Calculated properties

r²SCAN+rVV10 gives In$_{15}$RhS$_{8}$Se$_{16}$ (space group No. 1) an incompressibility of 13 GPa.
DFT (r2SCAN) predicts that Au$_{2}$Ga$_{2}$Sb (space group No. 194) has an incompressibility of 88 GPa.
DFT (r2SCAN) gives CrFe$_{3}$Zr$_{2}$ (space group No. 38) an incompressibility of 119 GPa.
r²SCAN+rVV10 predicts that ordered Mg$_{0.8}$Hg$_{0.2}$Se (space group No. 156) has an incompressibility of 51 GPa.
r²SCAN+rVV10 gives BiFeMg$_{2}$O$_{6}$ (space group No. 146) an incompressibility of 163 GPa.
r²SCAN+rVV10 predicts that CuSb$_{4}$Y$_{2}$ (space group No. 115) has an incompressibility of 75 GPa.
DFT (r2SCAN) predicts that Co$_{3}$Pt$_{4}$ (space group No. 139) has an incompressibility of 242 GPa.
r²SCAN+rVV10 gives alpha-NaFeO2-type HfN$_{2}$Sr (space group No. 166) an incompressibility of 172 GPa.
DFT (r2SCAN) predicts that CeLiO$_{2}$ (space group No. 14) has an incompressibility of 109 GPa.
DFT (r2SCAN) predicts that LiPd$_{6}$Te (space group No. 139) has an incompressibility of 143 GPa.
DFT (r2SCAN) gives NiSc$_{2}$ (space group No. 227) an incompressibility of 91 GPa.
DFT (r2SCAN) predicts that Zr5MoZn4 (space group P4/mmm) has an incompressibility of 118 GPa.
DFT (r2SCAN) gives Ac2HgS4 (space group I-42d) an incompressibility of 43 GPa.
DFT (r2SCAN) gives As$_{4}$Li$_{5}$ (space group No. 12) an incompressibility of 36 GPa.
r²SCAN+rVV10 gives ordered Sn$_{0.5}$Ge$_{0.5}$Te (space group No. 6) an incompressibility of 35 GPa.
DFT (r2SCAN) gives Co$_{2}$Th$_{2}$Tl (space group No. 65) an incompressibility of 98 GPa.
DFT (r2SCAN) gives Al$_{2}$N$_{3}$Ti$_{5}$ (space group No. 166) an incompressibility of 182 GPa.
r²SCAN+U predicts that Gd$_{2}$Mo$_{4}$O$_{15}$ (space group No. 2) has an incompressibility of 63 GPa.
r²SCAN+rVV10 gives wurtz-stannite CdGeLi$_{2}$O$_{4}$ an incompressibility of 86 GPa.
DFT-PBEsol predicts that Ni$_{3}$Si$_{4}$Zr$_{2}$ (space group No. 64) has an incompressibility of 187 GPa.
DFT (r2SCAN) predicts that InTe$_{2}$Y (space group No. 166) has an incompressibility of 32 GPa.
DFT (r2SCAN) predicts that BaMoO$_{8}$P$_{2}$ (space group No. 12) has an incompressibility of 67 GPa.
DFT (r2SCAN) gives MnCuAl2 (space group I4/mmm) an incompressibility of 109 GPa.
r²SCAN+rVV10 predicts that BaGaZn (space group No. 187) has an incompressibility of 39 GPa.